freestanding HfO₂ membrane with (100) faces and 6 cation layers, derived from the monoclinic P21/c polymorph, 27 Å² surface cell, 2 HCl added to each of the top and bottom faces / one-shot HSE06 on r2SCAN+rVV10 orbitals and geometries (remark: this method missed its lab check; sensitive to the arrangement of H; the k-mesh can miss a band edge) / ionisation energy I from bulk Ev (mean of top and bottom faces) 9.36 eV
freestanding (101)-oriented tetragonal ZrO₂ (P42/nmc) thin film with a thickness of 3 cation layers, Miller indices referred to a 3.6 × 3.6 × 5.2 Å cell, clean surface / HSE06 on r2SCAN+rVV10 geometries (remark: not checked against measurements; the k-mesh can miss a band edge) / mean IE of the two faces 7.84 eV / E_vac − E_CBM averaged over both faces 2.47 eV / calculated E_gap (counting any surface states) 5.37 eV
free-standing (101) slab of polar orthorhombic (Pca21) Hf₀.₅Zr₀.₅O₂ with 8 cation layers, c as the polar axis, Hf and Zr alternating plane by plane, 37 Å² slab cell carrying 1 added Cl⁻ on its positive face and the same number of added H⁺ on its negative face / r2SCAN+rVV10 (remark: not checked against measurements; sensitive to the arrangement of H; the k-mesh can miss a band edge) / ionization energy (IE) of the surface toward which the polarization points 7.29 eV / ionization energy of the negative polar surface 5.94 eV / P+ surface electron affinity 3.08 eV / electron affinity χ of the negatively poled surface 1.73 eV / calculated E_gap (counting any surface states) 4.21 eV